Computed values

| Compound | Space group | Case | Theory | Remark | Result |
|---|---|---|---|---|---|
| Lu₄PdGa₁₂ intermetallic | Im-3m, #229 | relaxed using the r2SCAN functional | LAK | - | ballistic conductance per unit area across the (001) plane 0.241 ×10¹⁵ S/m²; ballistic conductance per unit area across the (110) plane 0.242 ×10¹⁵ S/m²; ballistic conductance per unit area across the (111) plane 0.249 ×10¹⁵ S/m² |
| IGZO | P2/m, #10 | H at an interstitial site (Hᵢ), Ga and Zn ordered in rows, charge +1, atom: Zn with 5 O at 1.93 to 2.26 Å, 2.2 Å from the defect | r²SCAN ΔSCF | such values missed their lab check, which had only other elements | change in zinc 2p binding energy from its perfect-crystal value 0.66 eV; Zn 2p initial-state CLS vs. defect-free bulk 0.65 eV; final-state relaxation contribution to the Zn 2p BE shift from the perfect-lattice value 0.01 eV |